Zr$_2$N [I4$_1$/amd, no. 141] was studied in PBEsol, where its formation energy equals -1.4 eV/atom.